First-principles data

Pt₂PdCu₃ (P4/mmm, no. 123)
functional: HSE06
N(E) within ~0.2 eV of E_F: 0.379 states/eV per atom

2H-molybdenum diselenide, Na_Mo, substituted fraction x = 1/8
functional: PET-OMat-S+D3(BJ) (machine-learned potential)
ΔE_sub: 3.69 eV